Calculated properties

Q: What does DD-r²SCAN give for Li_Be in wurtzite beryllium oxide (spin state with total moment 1 μB for defect charge 0 and 0 μB for defect charge -1) (remark: such barriers missed their lab check, and real ones can be far lower)?
A: The activation barrier for capture of a hole at charge -1, Marcus model is 0.03 eV.

Task: estimate the HSE06 on r²SCAN geometries result for an O atom (bonded to 1 Ga and 2 Zn; 3.20 Å from the defect) at interstitial H (charge -1; as a hydroxyl; nearest metals Zn at 2.5 Å, Zn at 2.6 Å, Zn at 2.6 Å, Zn at 2.6 Å and In at 2.7 Å) in amorphous In-Ga-Zn-O (In:Ga:Zn = 1:1:2) (remark: such values missed their lab check; a learned potential made the glass; it may ionize in a larger cell; metals trap two of the electrons, and in HSE06 such forms are almost never as stable as charge +1; includes a lasting rearrangement of the glass).
Answer: electric quadrupole coupling constant C_Q of the O-17 nucleus -4.39 MHz

Q: What does r²SCAN+rVV10 give for the etch step *Ga + *OH + HBr(g) → *Ga-Br + H2O(g) (HBr turning OH into H2O) on hydroxylated β-Ga2O3(010) with surface densities of 5.8 nm⁻² terminal OH and 5.8 nm⁻² bridging OH (1.37 nm² surface cell) (remark: the saddle covers only a later part of the step)?
A: The zero-point correction to the activation barrier (from the start of the path) is 0.02 eV and the zero-point vibrational energy (ZPVE) contribution to the transition state energy relative to isolated reactants is 0.14 eV.

Q: What does B3LYP-D4/C-PCM give for the third transition state (TS3) in the mechanism by which H3PO4 breaks the Si–O bond of Si(OH)2F-OSi(OH)3 (a cluster representing SiO2) in water (4 further explicit waters, etchant at 1 mol/L, associative path; at this point: Si-O breaks)?
A: The interatomic distance r(Si-O) for the bond to the departing group is 2.161 Å and the magnitude of the imaginary vibrational frequency is 59 cm⁻¹.

Q: What does r²SCAN on HSE06 geometries give for a S_O-Mg_Hf pair in monoclinic hafnium oxide (charge -1, spin 1/2, on the O site with 3 Hf at a mean 2.08 Å, about C1 symmetry, nucleus: S with 1 O at 2.31 Å, 1 Mg at 2.36 Å and 3 Hf at 2.47 to 2.88 Å, part of the defect and with the most spin) (remark: this charge is never the stable one)?
A: The CQ(³³S) is -32.1 MHz and the net unpaired spin inside the atomic Voronoi polyhedron is 0.479 electrons.

Q: What does RPBE give for a H_i-Sn_Ge pair in diamond-cubic germanium (at the measured lattice, charge -1, C3v symmetry, local vibrational mode: the highest of 2, mainly a stretch of Ge-H) (remark: the cell may be too small)?
A: The harmonic wavenumber for a supercell of 64 lattice sites with single-k-point sampling is 1374 cm⁻¹.

Q: What does PBEsol give for the band of the in-plane vibration of H bonded to three Ru (the 2nd highest in wavenumber of 3 such; one mode per cell) at the reacting site after the step SiH2Cl* → SiH2* + Cl* (earlier: SiH2Cl2 dissociates at its bond to Cl) on bare Ru(0001) (1.0 nm² cell) (remark: not checked against measurements; two H had left the Si atom beforehand, which the equation doesn't show; the product may have lower forms)?
A: The integrated IR absorption intensity per cell, polarised along the surface normal is 0.1 km/mol.

Task: estimate the DD-PBE0 on HSE06 geometries result for a N_O-Ge_La pair in A-type lanthanum oxide (charge +3, spin 1/2, on the O site with 4 La at a mean 2.39 Å, about C1 symmetry, nucleus: Ge with 3 O at 1.75 to 1.77 Å and 1 N at 1.91 Å, part of the defect, 1.91 Å from the atom with the most spin).
Answer: nuclear quadrupole coupling constant CQ of ⁷³Ge 31.2 MHz and net unpaired spin inside the atomic Voronoi polyhedron 0.001 electrons

Task: estimate the r²SCAN ΔSCF on r²SCAN+rVV10 geometries result for a surface Cu atom (bonded to 9 Cu, and to N of the adsorbate; 0.3 Å above the adsorbate-free surface's top heavy atom) beside intact adsorbed trimethyl(pyrrolidino)silane on clean (111) surface of copper (adsorbed at a surface density of 0.67 × 10¹⁴ per cm²) (remark: its lab check passed, but had no case like this).
Answer: BE(Cu 2p3/2) relative to the Fermi edge with single-line experimental calibration 932.35 eV, ΔEB(Cu 2p3/2) relative to the substrate line -0.45 eV, ΔBE_initial(Cu 2p3/2) vs. substrate peak -0.52 eV and Cu 2p3/2 core-level shift from the substrate line (final-state part only) 0.07 eV

Task: estimate the HSE06 result for Ti_Al in ordered AlSb0.125As0.875 [F-43m] (ordered alloy, 16e site, CN = 4 (As), mean bond 2.48 Å).
Answer: d_min(Ti–As), q = +1 2.49 Å, off-center displacement of Ti (charge state +1) 0.04 Å, d_min(Ti–As), q = 0 2.54 Å, off-center displacement of Ti (charge state 0) 0.03 Å, d_min(Ti–As), q = -1 2.58 Å and off-center displacement of Ti (charge state -1) 0.01 Å

Task: estimate the HSE06 result for an O_N-Fe_Ga pair in wurtzite gallium nitride (charge 0, spin 2, about Cs symmetry, nucleus: Ga with 4 N at 1.92 to 1.96 Å, 3.12 Å from the atom with the most spin, mean of 2 alike) (remark: the isotropic part lacks core polarization).
Answer: ⁶⁹Ga principal hyperfine coupling constant (smallest in magnitude) 9.04 MHz, intermediate-magnitude principal value of the ⁶⁹Ga hyperfine tensor 9.88 MHz and largest-magnitude principal value of the ⁶⁹Ga hyperfine tensor 11.9 MHz

Task: estimate the PW6B95-D3(BJ)//ωB97X-D3(BJ) result for the reaction of Mo(N(CH3)2)4 with Al(CH3)3 in the gas phase to give Mo(N(CH3)2)3(CH3) and Al(N(CH3)2)(CH3)2 (remark: not checked against measurements; the saddle lies below the separated products).
Answer: activation enthalpy at 298 K relative to the separated reactants on the singlet surface -8.6 kJ/mol

Q: What does PBEsol give for tetragonal (P42/nmc) HfO2 with Pr on 18.8% of the cation sites and compensating vacancies on 4.69% of the O sites (stress-free, one quasi-random Hf26Pr6O61 cell) (remark: not checked against measurements; the tetragonal cell is distorted, and is tetragonal only on average; nearer to cubic than to tetragonal)?
A: The average ion-clamped dielectric constant ε∞ is 5.03.

Task: estimate the r²SCAN+rVV10 result for interstitial Pd in ZnTe [F-43m].
Answer: Bader charge of the Pd atom in charge state +1 -0.11 e and Bader charge of the Pd atom in charge state 0 -0.31 e

Q: What does r²SCAN on HSE06 geometries give for a V_Ga-B_Ga pair in cubic gallium arsenide (charge 0, spin 3/2, about Cs symmetry, nucleus: As with 3 Ga at 2.46 Å, 3.89 Å from the atom with the most spin, mean of 2 alike) (remark: the ground state is unsure; the isotropic part lacks core polarization; in a test radical the isotropic part was over 25% off the all-electron value)?
A: The Fermi contact hyperfine constant of ⁷⁵As is 145 MHz and the ⁷⁵As anisotropic HFCC (A∥ − A_iso)/2 is 32.9 MHz.

Q: What does RPBE//rev-vdW-DF2 give for the dissociation of adsorbed CH3C(O)CHC(CH2)O into adsorbed CH3C(O)CHCCH2 and adsorbed O on the Si-terminated (011) surface of IrSi (b < a < c setting) precovered with 15.3 Si per nm² (surface cell area 1.57 nm²) (remark: the barrier may be too high, as the path starts above the reactants' lowest state; the surface itself rearranges; the layer is metastable)?
A: The ETS(covered) − ETS(clean), both relative to the gas phase is -0.11 eV.

Task: estimate the ωB97X-D3(BJ) result for the gas-phase ligand-exchange reaction RhCl3 + SiH3N(CH3)2 → Rh(N(CH3)2)Cl2 + SiH3Cl (remark: a ground state's spin is unsure).
Answer: bond length r(Rh–Cl) (reactant 1, reacting bond) 2.16 Å, Mayer bond order (MBO) of the reactive Rh–Cl bond in the first reactant 1.09 and Hirshfeld charge of Rh in the first reactant 0.47 e

Task: estimate the harmonic transition-state theory on r²SCAN+rVV10//rev-vdW-DF2 result for the reaction Ir(EtCp)(CO)2* → Ir(cyclo[C(CHCH3)CHCHCHCH])(CO)2* + H* on Ir(111) precovered with 7.4 O per nm² (surface cell area 1.61 nm²) (remark: the same calculation in rev-vdW-DF2 missed its lab check on clean surfaces' barriers; may be too fast, as any rise to the separated fragments isn't counted).
Answer: 200 °C forward rate constant, log10(k/s⁻¹) 4.8, 300 °C forward rate constant, log10(k/s⁻¹) 6.2, 400 °C forward rate constant, log10(k/s⁻¹) 7.2 and log10 γ (reaction probability per gas-phase collision with the surface, no blocking by the layer, 300 °C) 0.0

Task: estimate the binary-encounter-Bethe (BEB) theory on G0W0 levels//ωB97X-D3(BJ) result for gaseous AsH(NMe2) (name: (dimethylamido)hydridoarsenic) (remark: not checked against measurements).
Answer: Maxwellian electron-impact ionization rate coefficient at Te = 2 eV 8.1e-16 m³/s, Maxwellian electron-impact ionization rate coefficient at Te = 3 eV 4.6e-15 m³/s, Maxwellian electron-impact ionization rate coefficient at Te = 5 eV 2.3e-14 m³/s and Maxwellian electron-impact ionization rate coefficient at Te = 10 eV 1e-13 m³/s

Q: What does BEEF-vdW on rev-vdW-DF2 geometries give for an ordered monolayer of the silanetriol C8H20O3Si (O-H* + R-Si(OH)3 → O-Si(OH)2R* + H2O, R = octyl) on hydroxylated rutile SnO2(110), with 4.7 terminal OH and 4.7 bridging OH per nm² (remark: not checked against measurements; sensitive to the slab's thickness; the silanes aren't cross-linked; a small difference, which magnifies errors)?
A: The reaction energy ΔEr per molecule inserted into the monolayer (from 3.11 to 4.66 molecules/nm², negative if downhill) is 0.5 eV.

Task: estimate the HSE06 result for a H_i-Al_Si pair in α-quartz silica (spin state with total moment 1 μB for defect charge -1 and 0 μB for defect charge -2) (remark: one charge is never the lowest (negative U); the pair isn't bound at some charges; one vibration describes it poorly; such barriers missed their lab check, and real ones can be far lower).
Answer: Eb,n (classical, CC diagram, q = -1 before capture) 0.15 eV, Eb (Marcus), electron capture, q = -1 0.03 eV and activation barrier for capture of a hole at charge -2, Marcus model 1.06 eV

Q: What does r2SCAN give for a Zn atom (bonded to 4 O at 1.89 to 2.11 Å) in amorphous In-Ga-Zn-O (In:Ga:Zn = 2:1:2) (non-defective cell, melt-quench realization 5) (remark: such values missed their lab check; a learned potential made the glass)?
A: The ⁶⁷Zn quadrupole coupling C_Q (eQV_zz/h) is 24.8 MHz and the EFG tensor asymmetry is 0.80.

Q: What does r²SCAN+rVV10 give for SiH2(NHtBu)2 adsorbed on fluorinated bixbyite Y2O3(111), with 3.1 bridging F per nm² (non-dissociative adsorption, θ = 0.52 nm⁻²) (remark: not checked against measurements)?
A: The adsorption energy (negative if bound) is -2.13 eV.

Q: What does LAK on r²SCAN geometries give for cubic BN (F-43m) with Si/(Si+B) = 3.12% (2.7×10²¹ cm⁻³) (neutral dopants in a periodic supercell, undoped r2SCAN lattice parameters, without SOC) (remark: the same calculation in HSE06 missed its lab check)?
A: The Fermi energy EF above the valence-band maximum (VBM) is 6.015 eV, the optical effective mass of electrons m*_opt is 0.455 m_e and the ωp (unscreened) is 2.84 eV.